Calculated properties

At the DFT-PBEsol level, Ti4CN3 (Cmmm) (+1.6% biaxial strain in the (010) plane, other dimensions held) shows a density of states within about 0.2 eV of the Fermi level of 0.371 states/eV per atom, an energy relative to the unstrained cell of 10.43 meV/atom and a mean in-plane stress, positive in tension of 10.80 GPa.